Task: estimate the DFT-PBEsol result for Cd1 Se1 Te4 Zn4 (R3m).
Answer: calculated minimum direct band gap 0.343 eV

Task: estimate the HISS result for a Te-on-Br substitution (Te_Br) in Br2 Cl2 Pt1 (P-1) (substitution level 1/14) (remark: doubtful).
Answer: calculated largest eigenvalue gap in the neighborhood of the Fermi level 1.735 eV

Task: estimate the DFT-PBEsol result for a (110)-oriented surface of Co4 Ga5 Mn1 (P4/mmm) (film 4.0 angstroms in thickness).
Answer: work function Φ 4.68 eV

Q: What does DFT-PBEsol give for C1 Hf2 N5 Zr4 (Pmmm)?
A: The density of states N(E) averaged over approximately EF ± 0.4 eV is 0.305 states/eV per atom.

Q: What does DFT-r2SCAN give for As5 Ga1 In5 N1 (P1)?
A: The a-axis lattice constant is 4.119 angstrom, the cell parameter along the b axis is 7.182 angstrom and the cell parameter along the c axis is 10.97 angstrom.

Task: estimate the DFT-HSE06 result for Ga1 N5 Sc4 (Immm).
Answer: calculated minimum direct band gap 1.909 eV

Task: estimate the DFT-r2SCAN result for a (110)-oriented surface of K1 Na2 Sb1 (Fm-3m) (film 13.6 angstroms in thickness).
Answer: E_vac − E_CBM 2.48 eV
When K1 Na2 Sb1 (Fm-3m) is measured, the electron affinity is 1 eV.

Task: estimate the DFT-HSE06 result for a (110)-oriented film of cadmium(II) oxide (about 11 Å thick, with zinc in place of the outermost cadmium).
Answer: calculated minimum direct band gap 2.117 eV

Q: What does HSEsol give for CaZn3Al (I4mm)?
A: The density of states N(E) averaged over approximately EF ± 0.2 eV is 0.349 states/eV per atom.

Task: estimate the DFT (LDA) result for a (100)-oriented surface of Au3 Pd2 Sn2 (C2/m) (film 13.8 angstroms in thickness).
Answer: density of states N(E) averaged over approximately EF ± 0.2 eV 0.276 states/eV per atom

Q: What does DFT-r2SCAN give for Pb7S2Se5 (C2/m)?
A: The a-axis lattice constant is 7.493 angstrom, the cell parameter along the b axis is 4.328 angstrom and the cell parameter along the c axis is 24.86 angstrom.

Task: estimate the DFT-r2SCAN result for a (10-10)-oriented surface of Ni2 Sn1 Zr1 (P63/mmc) (film 3.7 angstroms in thickness).
Answer: surface formation energy 2.25 J/m^2